DFT results

Ba$_4$Ca$_2$SnGeTe$_8$ (C2/m), +3% shear strain between [001] and [010] by HSE → calculated minimum vertical band gap 2.145 eV